Formula, Symmetry, Case, expt., Method, Remark, net spin moment [μB per atom]
Co-Ir-Fe compound CoIr4Fe3, #139, -, -, PBEsol, doubtful, 0.78
Y-Re-Ni compound YReNi4, #216, -, -, r²SCAN, -, 0.67
CuFeBr2I2, P1, +2% biaxial strain in the (001) plane, -, mTASK, -, 0.00
Cr2Au5Si (chromium gold silicide), #55, -, -, HSE06, not the ground state, 1.01
B2 TiAu, -, under an applied pressure of 5 GPa, -, HSEsol, -, 0.67
Ni5Ge, C2/m, "+2% biaxial strain in the (100) plane, other dimensions held", -, PBEsol, -, 0.11
VNbO4 (vanadium niobium oxide), #35, parallel spin configuration, -, LDA, -, 0.29
W-Co-Cu compound WCoCu4, #216, -, -, PBEsol, -, 0.12
Co3Al2Se6 (cobalt aluminum selenide), #146, -, -, r²SCAN, -, 0.82
D019 Fe3Ge, P63/mmc, -3.6% biaxial strain in the (0001) plane, "unstrained Fe3Ge (Ni3Sn type (D019), P63/mmc): saturation moment per atom = 1.65 μB (extrapolated to 0 K)", MS2, -, 1.60
Co-Pt-Ni compound CoPt2Ni5, #139, -1.5% [001] uniaxial strain, -, r2SCAN+SOC, -, 0.75
MnS2 (manganese sulfide), #166, -, -, LDA, -, 0.92